DFT results

1. dimerized Si(100)-(2×1) slab bearing one NH$_{2}$ per dimer along one side of the row and one H per dimer along the other, reaction N-H* + HfCl4 → N-HfCl3* + HCl, simulation cell cross-section 1.18 nm²: HSE06-D3(BJ)//r²SCAN+rVV10 (remark: not checked against measurements) reaction energy from the separated reactants to the separated products 0.28 eV
2. pristine TiN(100), reaction [C6H6O3P]* + Ru(tmm)(CO)3 → [C6H6O3P]Ru(tmm)(CO)2* + CO (Ru(tmm)(CO)3 = tricarbonyl(trimethylenemethane)ruthenium) at a full inhibitor layer of phenylphosphonic acid (bound by PhPO3H2 → PC6H6O3* + ½ H2; 4.5 per nm²), 1.78 nm² periodic slab, gas held at 10 Pa: transition-state theory on r²SCAN+rVV10 (remark: not checked against measurements; from a constrained structure, not a true saddle; its electronic state is in doubt; the final products' energy is unknown; with estimated vibrations) log10 of net reaction events per site per second at 150 °C, disregarding competing reactions -64.9, log10 of net reaction events per site per second at 250 °C, disregarding competing reactions -53.0, log10 of net reaction events per site per second at 350 °C, disregarding competing reactions -44.8
3. clean copper (111) surface, reaction C4H11O3Si* + H2 → Si(nBu)(OH)3 + H* at a full inhibitor layer of butyltrihydroxysilane (bound by Si(nBu)(OH)3 → SiC4H11O3* + ½ H2; 5.4 per nm²), simulation cell cross-section 1.48 nm²: r²SCAN+rVV10 (remark: this method missed its lab check on layers' densities and losses; other bonds change too; the reference surface relaxed to a lower form) reaction energy from the separated reactants to the separated products 1.93 eV, product desorption energy 1.50 eV
4. amorphous SiO$_{2}$ film surface with an areal OH density of 4.1/nm², dicarbonyl(methylcyclopentadienyl)(nitrosyl)molybdenum adsorbed on a full inhibitor layer of acetic acid (bound by AcOH + OH* → C2H3O2* + H2O; 3.4 per nm²), simulation cell cross-section 1.45 nm²: rev-vdW-DF2//r²SCAN+rVV10 (remark: not checked against measurements; one patch of a glass that a learned potential made; the slab has a lower form) non-dissociative adsorption energy (negative if bound) -0.63 eV
5. adsorbate-free amorphous Al$_{2}$O$_{3}$, reaction Ru(PhEt)(Et-chd) → Ru(PhEt)* + Et-chd (Ru(PhEt)(Et-chd) = (1-ethyl-1,4-cyclohexadiene)(ethylbenzene)ruthenium), 1.11 nm² periodic slab, gas held at 10 Pa: transition-state theory on r²SCAN+rVV10 (remark: this method missed its lab check on sticking probabilities; a higher saddle may lie on the way; a lower path may exist; crowded by its periodic images; one patch of a glass that a learned potential made; the saddle may be that of another motion) log10 of the backward rate constant (s⁻¹) at 250 °C 5.3, log10 of the reactive uptake coefficient at 250 °C -5.6
6. amorphous MoO$_{3}$ surface bearing 4.1 OH groups per square nanometer, a model of the native oxide on Mo metal, reaction RuCp2 → C10H9Ru* + H* (by C-H scission, and then H2O leaves to the gas, taking the surface's OH with it; RuCp2 = bis(cyclopentadienyl)ruthenium), 1.46 nm² periodic slab, gas held at 10 Pa: transition-state theory on optB88-vdW//r²SCAN+rVV10 (remark: r2SCAN+rVV10 missed its lab check on sticking probabilities; a lower path may exist; a spin crossing wasn't calculated; a structure isn't fully relaxed; an electron probably moves on adsorption; from a constrained structure, not a true saddle; its electronic state is in doubt; one patch of a glass that a learned potential made; the adsorbed molecule is an ion; the path was followed in a higher electronic state; with estimated vibrations) Arrhenius activation energy referenced to the adsorbed state at 250 °C 1.48 eV, log10 of the first-order rate constant for reaction of the adsorbed species, in s⁻¹, at 250 °C -2.2
7. bare W(110), reaction [C2H6N]* + Hf(MeCp)2Me2 → Me* + [C2H6N]Hf(MeCp)2Me (Hf(MeCp)2Me2 = dimethylbis(methylcyclopentadienyl)hafnium) at a full inhibitor layer of bis(dimethylamino)dimethylsilane (bound by SiMe2(NMe2)2 → SiC4H12N* + C2H6N*; 1.3 per nm²), 1.48 nm² cell, gas at 10 Pa: transition-state theory on optB88-vdW//r²SCAN+rVV10 (remark: not checked against measurements; from a constrained structure, not a true saddle; the separated products may be too high; with estimated vibrations) log10 of net reaction events per site per second at 150 °C, disregarding competing reactions -27.3, log10 of net reaction events per site per second at 250 °C, disregarding competing reactions -22.7, log10 of net reaction events per site per second at 350 °C, disregarding competing reactions -19.6
8. amorphous HfO$_{2}$ film surface with an areal OH density of 6.7/nm², H2O adsorbed on a full inhibitor layer of trimethoxy(phenyl)silane (bound by SiPh(OMe)3 + H* → SiC8H11O2* + CH4O; 2.5 per nm²), 1.19 nm² periodic slab, gas held at 10 Pa: transition-state theory on HSE06-D3(BJ)//r²SCAN+rVV10 (remark: r2SCAN+rVV10 missed its lab check on layers' densities and losses; one patch of a glass that a learned potential made) log10 of the equilibrium site occupancy (fraction of sites) by the intact molecule at 250 °C, neglecting reactions -6.8
9. native cobalt oxide, modelled as wurtzite CoO(0001) with 5.7 bridging OH/nm², reaction O-[C6H11]* + HfCl4 → O-HfCl3* + [C6H11]Cl at a full inhibitor layer of 3-hexyne (bound by hexyne + H* → C6H11*; 2.8 per nm²), 1.40 nm² periodic slab, gas held at 10 Pa: transition-state theory on HSE06-D3(BJ)//r²SCAN+rVV10 (remark: not checked against measurements; from a constrained structure, not a true saddle; the final products' energy is unknown; with estimated vibrations) log10 of net reaction events per site per second at 150 °C, disregarding competing reactions -33.0, log10 of net reaction events per site per second at 250 °C, disregarding competing reactions -26.9, log10 of net reaction events per site per second at 350 °C, disregarding competing reactions -22.7
10. (110) face of molybdenum with a half monolayer of atomic oxygen adsorbed in threefold hollow positions (2×1 periodicity), inhibitor layer of aniline (bound by aniline → C6H6N* + ½ H2), inhibitor coverage 0.6 nm⁻² (molecules), 1.82 nm² cell: r²SCAN+rVV10 mean interatomic distance of the N-Mo bonds to the surface 2.17 Å, mean q$_{B}$ of the largest adsorbed fragment of each molecule -0.36 e, change in the cell's dipole moment from the uninhibited surface (positive if its positive end points outward) 0.61 e Å
11. bare Ru(10-10), bis(ethylcyclopentadienyl)ruthenium adsorbed on a full inhibitor layer of (dimethylamino)trimethylsilane (bound by SiMe3(NMe2) → SiC5H14N* + ½ H2; 2.2 per nm²), 0.92 nm² cell: optB88-vdW//r²SCAN+rVV10 (remark: not checked against measurements; its electronic state is in doubt; r2SCAN+rVV10's magnetism here may be an artefact) non-dissociative adsorption energy (negative if bound) -1.34 eV
12. (0001) surface of β-Si$_{3}$N$_{4}$ bearing 6.0 chlorine atoms and 6.0 NH groups per square nanometer, tetrakis(ethylmethylamido)hafnium adsorbed, simulation cell cross-section 1.50 nm²: r²SCAN+rVV10 change in the surface-normal dipole moment per cell on adsorption, positive if its positive end is on the vacuum side 0.04 e Å, zero-point energy correction to the adsorption energy 0.02 eV, entropy change upon adsorption within the harmonic approximation, T = 250 °C, p = 1 bar -205 J/(mol K)
13. disordered RuO2 layer on Ru(0001), with 3.8 OH per nm² (a model of ruthenium's native oxide), carrying the product of O-H* + MoF6 → O-MoF5* + HF, H2 adsorbed, simulation cell cross-section 1.57 nm²: transition-state theory on r²SCAN+rVV10 (remark: not checked against measurements; one patch of a glass that a learned potential made; the precursor's own reaction is doubtful) log10 of the molecular desorption rate constant in s⁻¹ at 150 °C 12.9
14. bare Pt(111), reaction C6H17N2Si* + H2O → SiMe2(NMe2)2 + OH* at a full inhibitor layer of bis(dimethylamino)dimethylsilane (bound by SiMe2(NMe2)2 → SiC6H17N2* + ½ H2; 1.2 per nm²), 1.67 nm² cell, gas at 10 Pa: transition-state theory on rev-vdW-DF2//r²SCAN+rVV10 (remark: r2SCAN+rVV10 missed its lab check on layers' densities and losses; the loss may only thin the layer) log10 of net reaction events per site per second at 150 °C, disregarding competing reactions -13.0, log10 of net reaction events per site per second at 250 °C, disregarding competing reactions -10.2, log10 of net reaction events per site per second at 350 °C, disregarding competing reactions -8.3, log10 of net reaction events per site per second at 450 °C, disregarding competing reactions -6.9
15. bare TiSi$_{2}$(001) in the C54 phase, reaction C4H9S* + H2O → BuSH + OH* at a full inhibitor layer of butanethiol (bound by BuSH → C4H9S* + H*; 5.1 per nm²), simulation cell cross-section 1.57 nm²: RPBE//r²SCAN+rVV10 (remark: r2SCAN+rVV10 missed its lab check on layers' densities and losses; a higher saddle may lie on the way; the slab has a lower form) activation energy E$_{a}$ referenced to the adsorbed state 0.45 eV, apparent barrier (transition state vs. separated reactants) 0.73 eV